Calculated properties

tetragonal MnGa(001)/mullite-type Bi2Al4O9(001) stack, fit 2 | r²SCAN+rVV10 (remark: this method failed a lab check: work of separation) | ideal work of separation (W_sep) 1.71 J/m²
cubic gallium phosphide (110)/tetragonal HgCdTe2(100) [zincblende (110)] stack | r²SCAN+rVV10 | ideal work of separation (W_sep) 0.637 J/m² | minimum atom–atom distance between film and substrate 2.42 Å | dipole-induced potential shift at the interface 0.403 eV